Computed values

Q: What does r2SCAN give for CaMgAgInSe4 (space group I-4, No. 82)?
A: The vt (polycrystal) is 1.507 km/s and the ΘD (elastic) is 164.8 K.

Q: What does PET-OMAD-S (machine-learned potential) give for the (100) surface of W5Mo4 (space group C2/m) (14.1 Å film)?
A: The surface energy σ is 4.05 J m⁻².

Q: What does vdW-DF-C09 give for the (100) surface of CsRbSb2S4 (space group C2) (15.8 Å film)?
A: The CBM depth below vacuum is 2.21 eV.

Task: estimate the PBEsol result for a neutral F vacancy (next to 1 Al and 1 Mg) in Na2MgAlF7 (space group Imma) (44-atom cell).
Answer: calculated width of the largest electronic gap close to EF 4.991 eV and calculated occupied-unoccupied gap 0.833 eV